Calculated properties

formula	case	theory	surface energy [J/m2]	lab value
baddeleyite (O₂Zr)	(1 1 0) slab, 10.9 Å thick	PBEsol	1.36	O2Zr (monoclinic, P21/c): mean surface energy 3.4 J/m² (surface enthalpy, anhydrous surface, averaged over facets, calorimetry on nanoparticles)